First-principles data

amorphous InGaZnO4 (cooled at 270 K/ps), Ga atom (bonded to 5 O; 2.71 Å from the defect) at interstitial H (charge +1; as a hydroxyl; nearest metals Ga at 2.5 Å, Zn at 2.5 Å, Ga at 2.7 Å, Ga at 3.4 Å and In at 3.4 Å) | HSE06 on r2SCAN geometries (remark: such values missed their lab check; a learned potential made the glass) | ⁷¹Ga quadrupolar coupling constant C_Q -10.2 MHz
the reaction Ir(CH3C(O)CHC(CH2)O)(CO)2* → Ir(CO)2* + CH3C(O)CHC(CH2)O* on Al/Ir-terminated IrAl(110) | optB88-vdW//rev-vdW-DF2 (remark: the same calculation in rev-vdW-DF2 missed its lab check) | reaction barrier measured from the adsorbed reactant 1.03 eV
tetragonal (P42/nmc) ZrO2 with uncompensated O vacancies on 3.12% of the O sites, in-plane lattice fixed to that of the (001)-oriented polar phase under -2% biaxial strain, own lowest-energy orientation, Zr32O62 supercell | r2SCAN+rVV10 | mean Zr charge state from Bader partitioning, positive for electron loss 2.62 e | mean O charge state from Bader partitioning, positive for electron loss -1.35 e
amorphous In-Ga-Zn oxide (In:Ga:Zn = 1:3:2), Ga atom (bonded to 4 O; 3.64 Å from the defect) at an O vacancy (charge 0; the missing O was bonded to 2 In, 1 Ga and 1 Zn; nearest metals In at 1.8 Å, In at 1.9 Å, Ga at 2.2 Å, Zn at 2.5 Å and Ga at 3.6 Å) | LAK on r2SCAN geometries (remark: such values missed their lab check; a learned potential made the glass) | ⁷¹Ga quadrupolar coupling constant C_Q 13.5 MHz
cubic BN, arsenic replacing boron, q = +2, defect density 1×10²⁰ cm⁻³, RTA at 300 K, without phonon-carrier scattering | r2SCAN + T-matrix and Boltzmann transport (remark: this method missed its lab check on dopants that give free carriers; the defect's scattering is probably a little low) | ν at 50% cumulative κ_L 11 THz | phonon MFP at 50% thermal conductivity accumulation 94 nm
Ir(111) (clean surface), surface Ir atom (bonded to 9 Ir, and to C of the adsorbate; 0.1 Å above the adsorbate-free surface's top heavy atom; one of 2 alike) beside the adsorbed product of the step CoCp(CO)2 → Co(C5H5)(CO)* + CO*, θ = 0.98 nm⁻² | r2SCAN+rVV10 (remark: the product may have lower forms) | lower end of the Ir–Ir bond-length range 2.67 Å | maximum Ir–Ir bond length 2.78 Å | length of the Ir-C bond to the adsorbed species 2.10 Å
rhombohedral YOF, molybdenum replacing yttrium | HSE06 (remark: less sure for a partly filled d or f shell; the host's gap may be too narrow) | (3+/2+) charge transition level above the VBM 1.97 eV | (3+/2+) charge transition level below the CBM 4.66 eV | (2+/1+) charge transition level above the VBM 2.66 eV | (2+/1+) charge transition level below the CBM 3.97 eV | (1+/0) charge transition level above the VBM 4.41 eV | (1+/0) charge transition level below the CBM 2.22 eV
amorphous SiOCN containing 11 atomic percent hydrogen (modeled as Si40O40N18C10H14), one HCl molecule, at rest in the deepest energy well of a single cell, centered 2.78 Å from the closest atom of the undisturbed matrix, with a closest contact of 1.80 Å between H and O | r2SCAN+rVV10 (remark: the glass is a bond-switching model; for the intact gas, which may also react with the glass) | highest harmonic eigenfrequency of the guest with the glass immobilised 2590 cm^-1 | 2nd highest harmonic frequency of the guest (host atoms fixed) 530 cm^-1 | guest harm. vib. freq. (3rd highest, glass fixed) 460 cm^-1 | rigid-host harmonic frequency ω of guest mode 4 (in descending order of frequency) 120 cm^-1 | rigid-host harmonic frequency ω of guest mode 5 (in descending order of frequency) 80 cm^-1 | rigid-host harmonic frequency ω of guest mode 6 (in descending order of frequency) 50 cm^-1